RbAuSe in Cmcm, (100) in-plane biaxial strain of +2.4%, no out-of-plane cell relaxation by DFT-PBEsol → lowest optical phonon at the zone centre (negative if imaginary) 10.52 cm⁻¹, mean electronic relative permittivity 4.663, long-wavelength refractive index (mean over directions) 2.159